Relaxed structures from a DFT study of Nb on Zn's site in MgZn3Se4 (P-43m)

They can include metastable forms and reference structures, such as a clean host or a free molecule. Learned potentials proposed many of the starting structures, and made any amorphous part.

A periodic cell (Mg6NbSe24Zn17, charge +1, net moment 2 μB), relaxed in DD-RSH-CAM:
48
Lattice="-5.7376 -5.7376 5.7376 -5.7376 5.7376 5.7376 -5.7376 0 -11.4751" pbc="T T T"
Se -7.247 1.416 -7.159
Zn -8.561 -2.838 -5.778
Mg -5.706 -0.03 -5.708
Zn -8.656 2.9 -5.697
Se -9.973 -4.317 -4.311
Se -7.192 -1.469 -4.27
Se -10.027 1.452 -4.271
Nb -11.48 -2.866 -2.865
Zn -8.553 0.045 -2.897
Zn -2.87 -0.011 -2.87
Zn -11.476 2.874 -2.869
Se -7.187 -4.276 -1.464
Se -4.278 -1.454 -1.455
Se -12.926 1.452 -1.466
Se -7.188 1.471 -1.455
Se -10.016 4.27 -1.461
Se -9.966 -1.426 -1.424
Zn -8.554 -2.908 0.047
Mg -11.483 0.033 0.035
Mg -5.739 -0.003 -0.005
Zn -8.601 2.87 0.004
Se -10.013 -4.278 1.465
Se -12.926 -1.469 1.453
Se -7.192 -1.45 1.466
Se -10.004 1.468 1.463
Se -4.29 1.462 1.463
Se -7.2 4.282 1.455
Zn -2.918 -0.046 2.828
Zn -11.465 -2.872 2.872
Zn -5.749 -2.872 2.865
Zn -14.298 -0.044 2.908
Zn -8.607 0 2.868
Zn -11.453 2.868 2.878
Zn -5.761 2.868 2.859
Se -7.202 -4.279 4.271
Se -4.291 -1.469 4.286
Se -10.023 -1.449 4.271
Se -7.21 1.467 4.273
Se -4.287 4.271 4.271
Zn -8.661 -2.908 5.687
Mg -11.477 -0.003 5.743
Mg -5.733 0.033 5.705
Zn -8.613 2.871 5.731
Mg -5.772 5.71 5.71
Se -7.251 -1.427 7.162
Se -10.026 1.471 7.191
Se -7.199 4.269 7.199
Zn -8.662 0.045 8.634

A periodic cell (Mg6NbSe24Zn17, net moment 3 μB), relaxed in DD-RSH-CAM:
48
Lattice="-5.7376 -5.7376 5.7376 -5.7376 5.7376 5.7376 -5.7376 0 -11.4751" pbc="T T T"
Se -7.209 -1.433 -9.994
Se -10.045 -1.487 -7.155
Se -7.365 1.422 -7.11
Zn -8.508 -2.844 -5.783
Mg -5.735 0.023 -5.758
Mg -11.482 -5.716 -5.717
Mg -11.505 -0.026 -5.696
Zn -8.708 2.892 -5.692
Se -9.845 -4.322 -4.367
Se -7.148 -1.45 -4.285
Se -10.049 1.439 -4.243
Nb -11.475 -2.957 -2.875
Zn -8.545 0.024 -2.888
Zn -2.869 -0.005 -2.869
Zn -11.476 2.882 -2.869
Se -7.158 -4.284 -1.462
Se -4.276 -1.458 -1.457
Se -9.907 -1.437 -1.457
Se -12.904 1.442 -1.494
Se -7.173 1.493 -1.469
Se -10.007 4.304 -1.48
Zn -8.545 -2.874 0.011
Mg -11.452 -0.026 -0.039
Mg -5.754 -0.005 -0.013
Zn -8.612 2.881 -0.014
Se -9.989 -4.279 1.437
Se -12.909 -1.489 1.42
Se -10.011 1.454 1.434
Se -7.187 -1.448 1.483
Se -4.318 1.453 1.462
Se -7.201 4.278 1.458
Zn -11.451 -2.873 2.835
Zn -5.764 -2.871 2.901
Zn -14.26 -0.035 2.864
Zn -8.608 0.018 2.868
Zn -2.952 -0.032 2.877
Zn -11.447 2.863 2.859
Zn -5.765 2.862 2.878
Se -7.225 -4.278 4.301
Se -10.031 -1.446 4.254
Se -7.204 1.455 4.303
Se -4.33 4.288 4.286
Zn -8.672 -2.873 5.725
Zn -8.602 2.882 5.75
Mg -11.463 -0.005 5.752
Se -7.316 -1.434 7.197
Se -10.043 1.496 7.205
Zn -8.673 0.029 8.628

A periodic cell (Mg6NbSe24Zn17, charge -1, net moment 4 μB), relaxed in DD-RSH-CAM:
48
Lattice="-5.7376 -5.7376 5.7376 -5.7376 5.7376 5.7376 -5.7376 0 -11.4751" pbc="T T T"
Se -7.207 -1.459 -9.984
Zn -8.596 0.02 -8.553
Se -7.162 1.541 -7.293
Se -9.985 -1.479 -7.174
Mg -5.763 0.056 -5.819
Zn -8.596 2.833 -5.798
Zn -8.584 -2.885 -5.699
Mg -11.474 -5.699 -5.647
Mg -11.396 -0.184 -5.521
Se -7.142 -1.442 -4.299
Se -9.98 1.49 -4.264
Se -9.918 -4.312 -4.242
Nb -11.51 -2.47 -3.216
Zn -8.614 -0.041 -2.886
Zn -2.857 -0.033 -2.863
Zn -5.758 2.841 -2.945
Zn -11.458 2.867 -2.871
Se -12.9 1.442 -1.457
Se -7.174 1.451 -1.481
Se -9.997 4.277 -1.453
Se -9.884 -1.483 -1.391
Se -4.253 -1.49 -1.44
Zn -8.544 -2.913 0.04
Mg -11.41 -0.03 -0.024
Mg -5.763 -0.042 -0.01
Zn -8.587 2.854 -0.015
Se -9.996 -4.326 1.45
Se -12.919 -1.478 1.397
Se -7.204 -1.45 1.506
Se -4.344 1.402 1.486
Se -9.986 1.458 1.468
Se -7.181 4.254 1.465
Zn -5.765 -2.826 2.929
Zn -14.281 -0.041 2.869
Zn -8.575 0.034 2.924
Zn -5.765 2.836 2.915
Zn -11.458 2.87 2.859
Se -10.083 -1.467 4.191
Se -7.215 -4.294 4.305
Se -12.879 1.435 4.288
Se -4.348 4.284 4.328
Se -7.116 1.39 4.374
Zn -8.793 -2.967 5.656
Mg -11.435 -0.024 5.761
Zn -8.563 2.829 5.757
Se -7.674 -1.269 6.977
Se -10.081 1.529 7.224
Zn -8.743 0.077 8.702

A periodic cell (Mg6NbSe24Zn17, charge -2, net moment 3 μB), relaxed in DD-RSH-CAM:
48
Lattice="-5.7376 -5.7376 5.7376 -5.7376 5.7376 5.7376 -5.7376 0 -11.4751" pbc="T T T"
Se -7.321 1.459 -7.201
Mg -5.767 0.056 -5.822
Mg -11.455 -5.64 -5.695
Zn -8.666 -2.763 -5.658
Zn -8.739 2.809 -5.705
Se -7.157 -1.378 -4.263
Se -10.051 -4.175 -4.194
Se -10.137 1.396 -4.208
Zn -2.866 -0.052 -2.926
Zn -8.549 0.063 -2.862
Zn -11.555 2.926 -2.846
Nb -11.538 -2.462 -2.644
Zn -13.557 -0.76 -2.131
Se -4.295 -1.464 -1.496
Se -7.161 1.531 -1.471
Se -10.015 4.326 -1.495
Se -13.01 1.677 -1.387
Se -9.639 -1.375 -1.229
Mg -11.638 -0.172 -0.275
Mg -5.775 -0.02 -0.036
Zn -8.675 2.856 -0.03
Zn -8.397 -2.961 0.093
Se -10.118 1.392 1.332
Se -10.006 -4.286 1.425
Se -1.488 -1.412 1.412
Se -4.32 1.448 1.404
Se -7.201 4.266 1.376
Se -13.021 -1.482 1.452
Se -7.121 -1.449 1.54
Zn -5.623 -2.926 2.837
Zn -11.492 -2.827 2.785
Zn -8.652 0.049 2.79
Zn -14.344 0.061 2.832
Zn -11.452 2.85 2.8
Zn -5.747 2.883 2.832
Zn -2.917 -0.014 2.857
Se -7.187 -4.338 4.178
Se -10.055 -1.438 4.177
Se -7.266 1.514 4.217
Se -4.342 -1.405 4.304
Se -12.84 1.414 4.261
Se -4.387 4.26 4.33
Zn -8.68 -2.96 5.549
Mg -5.881 0.011 5.711
Mg -11.357 0.032 5.785
Zn -8.689 2.842 5.78
Se -7.384 -1.527 6.93
Se -9.904 1.391 7.279

A periodic cell (Mg6NbSe24Zn17, charge -3, net moment 2 μB), relaxed in DD-RSH-CAM:
48
Lattice="-5.7376 -5.7376 5.7376 -5.7376 5.7376 5.7376 -5.7376 0 -11.4751" pbc="T T T"
Se -7.209 1.498 -7.237
Zn -8.6 2.974 -5.82
Mg -11.425 -5.701 -5.73
Zn -8.621 -2.751 -5.658
Mg -5.793 0.042 -5.74
Mg -11.414 -0.07 -5.547
Se -10.021 1.69 -4.319
Se -9.99 -4.253 -4.24
Se -7.169 -1.378 -4.199
Se -4.298 1.418 -4.212
Zn -9.53 -0.695 -3.576
Zn -5.732 -2.858 -2.876
Nb -11.528 -2.392 -2.946
Zn -2.865 -0.063 -2.865
Zn -11.471 2.99 -2.87
Zn -5.846 2.846 -2.837
Zn -13.431 -0.681 -2.132
Se -7.304 1.416 -1.551
Se -4.282 -1.465 -1.423
Se -12.908 1.694 -1.397
Se -9.993 4.351 -1.409
Se -9.786 -1.463 -1.175
Mg -11.495 -0.017 -0.14
Mg -5.852 0.034 -0.081
Zn -8.562 2.824 -0.047
Zn -8.507 -2.982 0.139
Se -1.48 -1.389 1.416
Se -4.347 1.42 1.424
Se -10.027 1.464 1.445
Se -7.181 4.276 1.43
Se -12.918 -1.407 1.453
Se -7.16 -1.441 1.516
Zn -5.641 -2.879 2.814
Zn -14.318 0.007 2.881
Zn -8.595 0.048 2.884
Zn -2.881 0.019 2.866
Zn -5.742 2.87 2.88
Se -7.171 -4.309 4.216
Se -10.074 -1.447 4.201
Se -4.293 -1.411 4.264
Se -12.861 1.424 4.315
Se -7.151 1.447 4.316
Zn -8.727 -2.99 5.579
Mg -11.352 0.035 5.818
Zn -8.633 2.812 5.784
Se -7.549 -1.373 6.88
Se -9.913 1.425 7.291
Se -10.054 -1.382 9.949

A periodic cell (Mg6NbSe24Zn17, charge -3, net moment 4 μB), relaxed in DD-RSH-CAM:
48
Lattice="-5.7376 -5.7376 5.7376 -5.7376 5.7376 5.7376 -5.7376 0 -11.4751" pbc="T T T"
Zn -8.609 0.06 -8.585
Se -9.981 -1.437 -7.198
Se -7.203 1.546 -7.244
Mg -5.796 0.079 -5.76
Zn -8.598 2.987 -5.825
Mg -11.433 -5.67 -5.693
Zn -8.611 -2.829 -5.666
Mg -11.349 -0.133 -5.462
Se -7.133 -1.429 -4.252
Se -9.989 1.719 -4.325
Se -10.024 -4.218 -4.217
Se -4.303 1.398 -4.188
Zn -9.468 -0.706 -3.54
Zn -5.73 -2.864 -2.85
Nb -11.536 -2.317 -2.929
Zn -5.885 2.846 -2.882
Zn -11.44 2.991 -2.879
Zn -2.873 -0.089 -2.849
Zn -13.756 -0.415 -2.553
Se -7.307 1.409 -1.56
Se -4.278 -1.486 -1.388
Se -12.857 1.591 -1.423
Se -9.992 4.363 -1.409
Se -9.764 -1.486 -1.128
Mg -11.405 0.005 -0.072
Mg -5.877 0.012 -0.073
Zn -8.553 2.836 -0.06
Zn -8.503 -2.981 0.197
Se -12.925 -1.369 1.415
Se -1.479 -1.384 1.448
Se -4.378 1.403 1.432
Se -7.176 4.269 1.442
Se -9.973 1.49 1.487
Se -7.124 -1.463 1.569
Zn -5.619 -2.899 2.868
Zn -14.339 0.049 2.86
Zn -8.556 0.044 2.92
Zn -5.751 2.857 2.895
Se -7.191 -4.323 4.226
Se -10.124 -1.438 4.151
Se -12.869 1.43 4.337
Se -7.109 1.425 4.369
Zn -8.841 -3.026 5.52
Mg -11.358 0.021 5.814
Zn -8.597 2.804 5.805
Se -7.563 -1.469 6.779
Se -9.896 1.398 7.306
Se -10.054 -1.369 9.957
